When trigonal Sn$_{2}$Ti$_{2}$S$_{7}$Se [P3m1, no. 156] (+2.4% uniaxial strain along [1-100], other dimensions held) is calculated with LDA, the elastic strain energy is 4.768 meV/atom and the applied uniaxial stress (σ > 0 for tension) is 3.100 GPa.